DFT results

When a (10-10)-oriented surface of wurtzite GaN (film thickness 8.4 Å) is calculated with revPBE (remark: doubtful: it includes the strain energy of another functional's geometry), the surface formation energy is 1.52 J m⁻².
We ran DFT (PBE) on the (11-20) surface of RuNiSi4 [R-3m] (7.7 Å film) (remark: doubtful: it includes the strain energy of another functional's geometry) and found that its surface formation energy is 1.24 J m⁻².
We ran DFT (PBE) on a (001)-oriented surface of RuIr [Pmmn] (film thickness 14.2 Å) and found that its surface formation energy is 3.47 J m⁻².
When a (11-20)-oriented surface of InGaAlP3 [P3m1] (film thickness 7.9 Å) is calculated with DFT (PBEsol), the surface formation energy is 0.78 J m⁻².
When a (11-20)-oriented surface of Cs2AgGaCl6 [P-3m1] (film thickness 14.8 Å) is calculated with PBE+D3(BJ) (remark: doubtful: it includes the strain energy of another functional's geometry), the surface formation energy is 0.23 J m⁻².
When a (11-20)-oriented surface of Ga3AsSb2 [P3m1] (film thickness 4.3 Å) is calculated with revPBE (remark: doubtful: it includes the strain energy of another functional's geometry), the surface formation energy is 0.30 J m⁻².
When a (0001)-oriented surface of Ni2In3 [P-3m1] (film thickness 5.4 Å) is calculated with PET-OMat-S (machine-learned potential), the surface formation energy is 0.86 J m⁻².
In experiments on ZrO2 (monoclinic, P21/c), the mean surface energy is 2.9 J/m² (surface enthalpy, hydrated surface, averaged over facets, calorimetry on nanoparticles). When a (100)-oriented surface of polar orthorhombic ZrO2 (film thickness 5.2 Å) is calculated with r2SCAN meta-GGA (remark: doubtful: it includes the strain energy of another functional's geometry), the surface formation energy is 1.33 J m⁻².
We ran DFT (PBEsol) on a (110)-oriented surface of VTiTaC3 [I4mm] (film thickness 4.3 Å) and found that its surface formation energy is 1.90 J m⁻².
We ran DFT (PBE) on the (010) surface of TiGeSi [P21/c] (9.8 Å film) (remark: doubtful: it includes the strain energy of another functional's geometry) and found that its surface formation energy is 1.74 J m⁻².
Measurements on TiC (Fm-3m) find a mean surface energy of 1.19 J/m² (face). When a (001)-oriented surface of rock-salt TiC (film thickness 12.9 Å) is calculated with DFT (PBE), the surface formation energy is 1.68 J m⁻².
We ran PBE+D3 on a (100)-oriented surface of LaCuOSe [P4/nmm] (film thickness 6.1 Å) and found that its surface formation energy is 1.03 J m⁻².
We ran DFT (PBE) on a (11-20)-oriented surface of ZnCd2Se2Te [P3m1] (film thickness 6.6 Å) and found that its surface formation energy is 0.28 J m⁻².
We ran DFT (PBEsol) on the (10-10) surface of wurtzite ZnS [P63mc] (16.4 Å film) and found that its surface formation energy is 0.48 J m⁻².
We ran PET-OMAD-S (machine-learned potential) on a (11-20)-oriented surface of alpha-GeTe [R3m] (film thickness 4.2 Å) and found that its surface formation energy is 0.28 J m⁻².
We ran EAM (force field) on the (100) surface of TiMo5 [P2/m] (10.9 Å film) and found that its surface formation energy is 2.59 J m⁻².
In experiments on Ni (Fm-3m), the mean surface energy is 1.82 J/m². We ran WC on a (0001)-oriented surface of hexagonal close-packed Ni (film thickness 16.3 Å) (remark: doubtful: it includes the strain energy of another functional's geometry) and found that its surface formation energy is 2.18 J m⁻².
We ran DFT (PBE) on a (11-20)-oriented surface of SnCdSeTe [R3m] (film thickness 8.7 Å) and found that its surface formation energy is 0.15 J m⁻².
As measured, Sn (I41/amd) has a mean surface energy of 0.68 J/m² (polycrystal). When a (110)-oriented surface of β-Sn [I41/amd] (film thickness 12.6 Å) is calculated with DFT (PBE), the surface formation energy is 0.51 J m⁻².
When a (11-20)-oriented surface of RuRh [R-3m] (film thickness 4.0 Å) is calculated with r2SCAN meta-GGA (remark: doubtful: it includes the strain energy of another functional's geometry), the surface formation energy is 2.77 J m⁻².
When the (010) surface of IrBi2 [P21/c] (6.8 Å film) is calculated with DFT (PBEsol), the surface formation energy is 0.89 J m⁻².
When a (100)-oriented surface of CoCu2 [I4/mmm] (film thickness 4.9 Å) is calculated with MEAM (force field), the surface formation energy is 1.57 J m⁻².
We ran PET-OMat-S (machine-learned potential) on the (001) surface of rock-salt SnTe [Fm-3m] (15.7 Å film) and found that its surface formation energy is 0.15 J m⁻².
We ran DFT (PBE) on the (11-20) surface of Al5P3As2 [R3m] (3.9 Å film) (remark: doubtful: it includes the strain energy of another functional's geometry) and found that its surface formation energy is 0.66 J m⁻².
When a (11-20)-oriented surface of CoNiCu [P3m1] (film thickness 3.7 Å) is calculated with DFT (PBEsol), the surface formation energy is 2.50 J m⁻².
When the (100) surface of Pt2GeSi [Pmma] (7.4 Å film) is calculated with rev-vdW-DF2 (remark: doubtful: it includes the strain energy of another functional's geometry), the surface formation energy is 0.91 J m⁻².
We ran DFT (PBE) on a (010)-oriented surface of PtGe2 [Pnnm] (film thickness 6.2 Å) and found that its surface formation energy is 1.01 J m⁻².
When a (001)-oriented surface of GeO2 [I41/amd] (film thickness 6.8 Å) is calculated with PET-OMat-S (machine-learned potential), the surface formation energy is 1.68 J m⁻².
We ran EAM (force field) on a (110)-oriented surface of L10 PdAu (film thickness 8.0 Å) and found that its surface formation energy is 1.32 J m⁻².
When a (100)-oriented surface of Si2CGe [Pmn21] (film thickness 5.0 Å) is calculated with r2SCAN meta-GGA (remark: doubtful: it includes the strain energy of another functional's geometry), the surface formation energy is 1.42 J m⁻².
We ran DFT (PBE) on a (100)-oriented surface of PtPdGe2 [Pmn21] (film thickness 9.1 Å) and found that its surface formation energy is 1.17 J m⁻².
Measurements on Mo (Im-3m) find a mean surface energy of 1.96 J/m² (at melting point). When the (001) surface of Mo [Im-3m] (9.4 Å film) is calculated with DFT (PBEsol), the surface formation energy is 3.51 J m⁻².